DFT results

formula & symmetry & functional & energy of formation [eV per atom] \\
\hline
Fe9Si12B3O40NH8 & Cm & r2SCAN+U+rVV10 & -2.27 \\
Y$_{13}$C$_{62}$ & P$\bar{1}$ & GGA-PBEsol & -0.13 \\
Ru3Pt & R-3m & r²SCAN & 0.03 \\
RbW$_2$O$_4$F$_5$ & C2/m & HSE06+D3 & -2.51 \\